Calculated properties

the zirconium iron palladium silicide ZrFePdSi2 (space group #119) was studied in PBE, where its density of states within about 0.2 eV of the Fermi level equals 0.550 states/eV per atom.
Within PBE+D3, a (100) slab of intermetallic AgCu2AuSn2 (space group #107) (4.2 Å film) (remark: doubtful) is found to have a density of states within about 0.2 eV of the Fermi level of 0.461 states/eV per atom.